Task: estimate the ωB97X-D3(BJ) result for the transition state of the gas-phase silylation Sb(N(CH3)2)3 + SiH4 → Sb(N(CH3)2)2(SiH3) + HN(CH3)2 (singlet path).
Answer: length of the forming H–N bond 1.24 Å and BO_Mayer(H–N) of the forming bond 0.43

Task: estimate the ωB97X-D3(BJ) result for the saddle point for the gas-phase SiH₃N(CH₃)₂ + PH₃ → PH₂SiH₃ + HN(CH₃)₂ protonolysis reaction (via the spin-singlet route).
Answer: length of the forming H–N bond 1.12 Å and BO_Mayer(H–N) of the forming bond 0.63

Q: What does ωB97X-D3(BJ) give for the transition state of the gas-phase protolysis Ir(Me-amd)(CO)2 + HCl → IrCl(CO)2 + HMe-amd (singlet path; HMe-amd: N,N'-dimethylacetamidine, Me-amd: N,N'-dimethylacetamidinate)?
A: The length of the forming H–N bond is 1.12 Å and the BO_Mayer(H–N) of the forming bond is 0.63.

Q: What does ωB97X-D3(BJ) give for the reactant complex of the gas-phase protolysis Al(N(CH3)2)3 + CH3SH → Al(N(CH3)2)2(CH3S) + HN(CH3)2 (singlet)?
A: The r(H–N) for the bond made in the reaction is 3.28 Å and the MBO of the H–N bond that forms in the reaction is 0.00.

Q: What does ωB97X-D3(BJ) give for the reactant complex of the gas-phase protolysis Cu(iPr-amd) + (CH3)3CNH2 → Cu((CH3)3CNH) + HiPr-amd (singlet; HiPr-amd: N,N'-diisopropylacetamidine, iPr-amd: N,N'-diisopropylacetamidinate)?
A: The r(H–N) for the bond made in the reaction is 4.27 Å and the MBO of the H–N bond that forms in the reaction is 0.00.